Computed values

With r2SCAN+rVV10, we obtain for the etch reaction CaF2(s) + HCl(g) → CaFCl(g) + HF(g) of solid CaF2 (Fm-3m) an overall reaction energy per removed atom of 4.35 eV.
Calculations on N on O's site in HfO2 (Pca21) (charge +2, spin 1/2, on the O site with 3 Hf at a mean 2.10 Å, about C1 symmetry, nucleus: Hf with 7 O at 2.08 to 2.28 Å, 3.08 Å from the atom with the most spin) with HSE06 (remark: the electron may be partly the host's own) yield a local spin population from Voronoi analysis of 0.008 electrons, a local s-channel spin population (PAW-sphere projection) of 0.001 electrons, an atomic p spin population ρ_p (PAW sphere) of 0.001 electrons and an atomic d spin population ρ_d (PAW sphere) of 0.006 electrons.
With optB88-vdW//rev-vdW-DF2, we obtain for the reaction CH3CCH2* → CH3CCH* + H* on Si-terminated C49-TiSi2(021) (axes a < c < b) (remark: not checked against measurements) a reaction energy with each species adsorbed separately of -0.01 eV.
With r2SCAN (VASP), we obtain for Be substituting for Ga at the (111) coherent twin boundary in cubic GaAs (F-43m, cubic) (rotational twin, defect charge q = -1) a net atomic charge of Be from Bader analysis, site nearest the fault plane of 1.5 e, a closest beryllium–arsenic contact at the position nearest the plane of the fault of 2.296 Å, an off-center displacement of Be at the site closest to the fault plane of 0.01 Å, a beryllium Bader net charge away from the fault (bulk-like site) of 1.5 e, a distance from Be to its nearest As neighbor in the bulk-like region far from the fault of 2.295 Å and a Be off-site displacement (far from the fault plane) of 0.01 Å.